DFT results

Formula & Symmetry & System & lab value & Theory & Remark & Result \\
\hline
PtAg$_4$Sn & #12 & - & - & HSE06 hybrid DFT & doubtful & D(E) averaged from about 0.2 eV below to about 0.2 eV above E$_F$ 0.261 states/eV per atom \\
Nb2VMo & Fm-3m & - & - & BEEF-vdW & - & D(E) averaged from about 0.2 eV below to about 0.2 eV above E$_F$ 1.323 states/eV per atom; average electron speed at the Fermi level 4.722 10⁵ m/s; G$_{Hill}$ 42.02 GPa; Young's modulus (Voigt–Reuss–Hill average) 117.5 GPa; C$_{11}$ 287.8 GPa; C$_{12}$ 144.0 GPa \\
MnFe$_2$ & #63 & +2.4% biaxial strain in (100), no Poisson relaxation & - & HSE06 hybrid DFT & - & D(E) averaged from about 0.2 eV below to about 0.2 eV above E$_F$ 0.777 states/eV per atom; strain-induced change in total energy 27.52 meV/atom; average in-plane normal stress (+ tensile, − compressive) 17.61 GPa \\
PbS$_2$ & #166 & - & - & rVV10 & - & D(E) averaged from about 0.2 eV below to about 0.2 eV above E$_F$ 0.497 states/eV per atom \\
Cu2PSe4 & I-42m & - & - & MS1 & - & D(E) averaged from about 0.2 eV below to about 0.2 eV above E$_F$ 0.859 states/eV per atom \\
HfNi$_4$ & #87 & at the lattice parameters of TaNi$_4$ & - & HISS & - & D(E) averaged from about 0.2 eV below to about 0.2 eV above E$_F$ 0.552 states/eV per atom \\
ZrMoSi & #69 & - & - & optB88-vdW & - & D(E) averaged from about 0.2 eV below to about 0.2 eV above E$_F$ 0.745 states/eV per atom \\
Sr$_2$Pd$_3$O$_5$ & #65 & - & - & DFT (PBEsol) & - & D(E) averaged from about 0.2 eV below to about 0.2 eV above E$_F$ 0.604 states/eV per atom \\
Ir & #166 & - & Ir (fcc, Fm-3m): shear modulus 210 GPa, Young's modulus 528 GPa (293 K), Poisson's ratio 0.26 (293 K) & DFT (PBEsol) & - & D(E) averaged from about 0.2 eV below to about 0.2 eV above E$_F$ 1.060 states/eV per atom; average electron speed at the Fermi level 5.395 10⁵ m/s; G$_{Hill}$ 191.8 GPa; Young's modulus (Voigt–Reuss–Hill average) 494.1 GPa; total energy with respect to the face-centered cubic phase 54.24 meV/atom; Poisson's ratio from the Hill-averaged bulk and shear moduli 0.288 \\
CaAuSb & #186 & uniaxial strain ε = +2.4% along [1-100] & - & GAM & doubtful: this method may have relaxed the cell to another structure than the given one & D(E) averaged from about 0.2 eV below to about 0.2 eV above E$_F$ 0.110 states/eV per atom; strain-induced change in total energy 2.588 meV/atom; axial stress under uniaxial loading (tensile positive) 1.386 GPa \\
Ta$_4$FeCo & #97 & - & - & optB88-vdW & - & D(E) averaged from about 0.2 eV below to about 0.2 eV above E$_F$ 1.027 states/eV per atom \\
ScW$_2$Si$_2$ & #127 & - & - & DFT (PBEsol) & - & D(E) averaged from about 0.2 eV below to about 0.2 eV above E$_F$ 0.564 states/eV per atom; G$_{Hill}$ 96.80 GPa; Young's modulus (Voigt–Reuss–Hill average) 248.9 GPa; C$_{11}$ 308.4 GPa; C$_{12}$ 86.11 GPa; C$_{13}$ 163.3 GPa \\
L21 MnCo$_2$Si & - & +4.5% equibiaxial strain in (110) & unstrained MnCo2Si (Heusler, Fm-3m): ordered moment 3.57 μB (for Mn) & v2-sregTM & - & D(E) averaged from about 0.2 eV below to about 0.2 eV above E$_F$ 0.334 states/eV per atom; average electron speed at the Fermi level 4.809 10⁵ m/s; spin polarisation in the vicinity of the Fermi level 97.53 %; maximum local spin moment 3.042 μ_B \\
HfNb$_5$Pd$_2$ & #71 & +1% equibiaxial strain in (100) & - & r2SCAN meta-GGA & - & D(E) averaged from about 0.2 eV below to about 0.2 eV above E$_F$ 1.028 states/eV per atom; strain-induced change in total energy 1.189 meV/atom; average in-plane normal stress (+ tensile, − compressive) 1.089 GPa \\
La$_5$YIn$_2$N$_2$ & #139 & - & - & r2SCAN meta-GGA & - & D(E) averaged from about 0.2 eV below to about 0.2 eV above E$_F$ 0.460 states/eV per atom \\
BaMnSb & #129 & - & - & PBEsol+SOC & not the ground state & D(E) averaged from about 0.2 eV below to about 0.2 eV above E$_F$ 0.744 states/eV per atom; maximum local spin moment 3.619 μ_B; maximum magnitude of the site-projected orbital moment 0.043 μ_B \\
NbPt$_2$ & #139 & - & - & DFT-LDA & - & D(E) averaged from about 0.2 eV below to about 0.2 eV above E$_F$ 0.486 states/eV per atom; average electron speed at the Fermi level 4.647 10⁵ m/s \\
MnTeF & #156 & at the lattice parameters of MnSeF & - & r2SCAN+SOC & - & D(E) averaged from about 0.2 eV below to about 0.2 eV above E$_F$ 0.262 states/eV per atom; maximum local spin moment 4.306 μ_B; maximum magnitude of the site-projected orbital moment 0.011 μ_B \\
SrAgSn & #44 & - & - & AM05 & - & D(E) averaged from about 0.2 eV below to about 0.2 eV above E$_F$ 0.393 states/eV per atom \\
Cr2CoAl3 & P4/mmm & - & - & HISS & not the ground state; doubtful: it relaxed to a cell whose proportions differ from the given one's by over 8% & D(E) averaged from about 0.2 eV below to about 0.2 eV above E$_F$ 0.202 states/eV per atom; spin polarisation in the vicinity of the Fermi level 37.17 %; G$_{Hill}$ 77.57 GPa; Young's modulus (Voigt–Reuss–Hill average) 188.7 GPa; C$_{11}$ 215.1 GPa; C$_{12}$ 59.49 GPa \\
CrCo2 & P63/mmc & - & - & vdW-DF2 & - & D(E) averaged from about 0.2 eV below to about 0.2 eV above E$_F$ 1.258 states/eV per atom \\
Mg$_3$Pt$_2$Au & #123 & -1.5% equibiaxial strain in (110) & - & AM05 & - & D(E) averaged from about 0.2 eV below to about 0.2 eV above E$_F$ 0.237 states/eV per atom; strain-induced change in total energy 4.455 meV/atom; average in-plane normal stress (+ tensile, − compressive) -3.049 GPa \\
Ti$_3$Ru & #71 & -2% equibiaxial strain in (001) & - & HLE17 & - & D(E) averaged from about 0.2 eV below to about 0.2 eV above E$_F$ 1.263 states/eV per atom; average electron speed at the Fermi level 2.588 10⁵ m/s \\
SrRuGa & #129 & - & - & HISS & - & D(E) averaged from about 0.2 eV below to about 0.2 eV above E$_F$ 0.243 states/eV per atom \\